According to r2SCAN+rVV10, anti-Th3P4-type Bi₃Pr₄ (110) (top layer a half layer of Bi, then Pr) has a mean surface energy of 1.00 J/m² and a mean tensile surface stress averaged over directions of 0.4 N/m.
According to r2SCAN, AlNi₄Zr₅ (110) (space group P4/m, no. 83) (top layer ZrAl, then Zr and, on the other side, top layer Zr, then Ni) has a mean surface energy of 2.16 J/m² and a mean tensile surface stress averaged over directions of 1.5 N/m.
At the r2SCAN level, Cu₂MgS₄Si (105) (space group I4̄2m, no. 121) (top layer S, then Cu, Si, S and S and, on the other side, top layer Cu, then S and Mg) shows a mean surface energy of 0.58 J/m², an empty surface states below conduction bottom of 0.79 eV and a mean tensile surface stress averaged over directions of 0.1 N/m.
At the r2SCAN level, the (100) surface of CuZr2S4 (space group Fd-3m) (ending in Cu over Zr2S4 and, on the other side, ending in Zr2S4 over Cu) shows a mean surface energy of 0.67 J/m² and a mean tensile surface stress averaged over directions of 0.1 N/m.
At the r2SCAN level, the (211) surface of Sr3Ir4In4 (space group I-43m) (ending in 2 In over Ir and, on the other side, ending in In over SrIrIn) shows a mean surface energy of 1.09 J/m² and a mean tensile surface stress averaged over directions of 1.0 N/m.
At the r2SCAN level, Hf₂InPt₂Sb (101) (space group I4̄2d, no. 122) (top layer Pt, then HfSb and, on the other side, top layer HfSb, then Pt) shows a mean surface energy of 1.85 J/m², an empty surface states below conduction bottom of 0.52 eV and a mean tensile surface stress averaged over directions of 1.2 N/m.
According to r2SCAN, InTi₂V (001) (space group P4/mmm, no. 123) (top layer Ti, then V and, on the other side, top layer In, then Ti) has a mean surface energy of 1.56 J/m² and a mean tensile surface stress averaged over directions of 2.4 N/m.
According to r2SCAN, hP16-tungsten triboride (0001) (space group P6₃/mmc, no. 194) (top layer 3 B, then W and, on the other side, top layer W, then 3 B) has a mean surface energy of 4.13 J/m² and a mean tensile surface stress averaged over directions of 0.6 N/m.
According to r2SCAN+rVV10, Cu₂SeSnTe₃Zn (001) (space group Cm, no. 8) (top layer a half layer of Cu, then 2 Te and, on the other side, top layer a half layer of Cu, then TeSe) has a mean surface energy of 0.46 J/m² and a mean tensile surface stress averaged over directions of 0.1 N/m.
At the r2SCAN level, Ca₂NbO₆Ti (001) (space group P2₁/m, no. 11) (top layer 2 O, then Ca) shows a mean surface energy of 1.36 J/m² and a mean tensile surface stress averaged over directions of 0.7 N/m.
According to r2SCAN, ordered Ga₀.₂₅Al₀.₇₅N (001) (space group Pm, no. 6) (top layer GaN, then AlN and, on the other side, top layer AlN, then AlN and AlN) has a mean surface energy of 2.17 J/m², a filled surface states above valence top of 0.34 eV, an empty surface states below conduction bottom of 0.87 eV and a mean tensile surface stress averaged over directions of -1.7 N/m.
According to r2SCAN, CaInSrZn (100) (space group F4̄3m, no. 216) (top layer a half layer of SrCa, then ZnIn) has a mean surface energy of 0.84 J/m² and a mean tensile surface stress averaged over directions of 1.1 N/m.
According to r2SCAN, the (0001) surface of ScZrIn (space group P63/mmc) (ending in ScIn over Zr and, on the other side, ending in Zr over ScIn) has a mean surface energy of 1.57 J/m² and a mean tensile surface stress averaged over directions of 0.5 N/m.
At the r2SCAN level, B₁₀Rh₁₄Sr₅ (010) (space group Fmmm, no. 69) (top layer 5 B, then 10 Rh and, on the other side, top layer Sr₅Rh₄, then 5 B) shows a mean surface energy of 1.82 J/m² and a mean tensile surface stress averaged over directions of 1.0 N/m.
According to r2SCAN, Na₂O₇TeU (011) (space group Ama2, no. 40) (top layer a half layer of O, then 2 O and, on the other side, top layer a half layer of O, then O) has a mean surface energy of 1.03 J/m² and a mean tensile surface stress averaged over directions of 0.0 N/m.
At the r2SCAN level, BaGaN (201̄) (space group C2/m, no. 12) (top layer Ga, then N and, on the other side, top layer Ba, then Ba) shows a mean surface energy of 0.89 J/m² and a mean tensile surface stress averaged over directions of -0.1 N/m.
According to r2SCAN, B₂FeMn₂ (100) (space group P4/mbm, no. 127) (top layer Fe, then B and, on the other side, top layer B, then Mn) has a mean surface energy of 3.01 J/m² and a mean tensile surface stress averaged over directions of 2.8 N/m.
At the r2SCAN level, the (103) surface of Sr2Fe2OSe2F2 (space group I4/mmm) (ending in half a plane of FeO over Se) shows a mean surface energy of 0.66 J/m² and a mean tensile surface stress averaged over directions of 0.3 N/m.
At the r2SCAN level, the (110) surface of Ag2GaAlS4 (space group I-4) (ending in S over AgAl and, on the other side, ending in S over AgGa) shows a mean surface energy of 0.52 J/m² and a mean tensile surface stress averaged over directions of 0.5 N/m.
According to r2SCAN, ordered SrIn₀.₅Al₁.₅ (001) (space group Cm, no. 8) (top layer Sr, then Al and, on the other side, top layer Sr, then In) has a mean surface energy of 0.60 J/m² and a mean tensile surface stress averaged over directions of 0.8 N/m.
At the r2SCAN level, the (110) surface of MgCd2O3 (space group Cmc21) (ending in MgCdO over O and, on the other side, ending in O over Cd) shows a mean surface energy of 1.12 J/m², a filled surface states above valence top of 0.12 eV and a mean tensile surface stress averaged over directions of -0.3 N/m.
According to r2SCAN, the (111) surface of rock-salt ScS (space group Fm-3m) (ending in S over Sc and, on the other side, ending in Sc over S) has a mean surface energy of 1.41 J/m² and a mean tensile surface stress averaged over directions of 0.7 N/m.
At the r2SCAN level, the (20-1) surface of Ag2Al2Se3S (space group C2) (ending in Ag over S and, on the other side, ending in Se over Al) shows a mean surface energy of 0.46 J/m² and a mean tensile surface stress averaged over directions of -0.1 N/m.
According to r2SCAN, AlSb₃Zr₅ (101̄1) (space group P6₃/mcm, no. 193) (top layer Al, then Zr and, on the other side, top layer Zr, then Sb) has a mean surface energy of 1.54 J/m² and a mean tensile surface stress averaged over directions of 1.8 N/m.